Simulation summary

Si2Cl6 on the Si-terminated (112) surface of tetragonal MoSi2 bearing 2.4 (CH3)3CN species per nm², 1.65 nm² cell by rev-vdW-DF2 → longest Cl-Si bond length in the adsorbate 2.05 Å, Si–Si bond length in the adsorbate 2.34 Å